Cr5Ga (space group Cmmm) / DFT (r2SCAN) / formation enthalpy: 0.0 eV/atom
HfSnO4 (space group P2/c) / r²SCANh / formation enthalpy: -2.8 eV/atom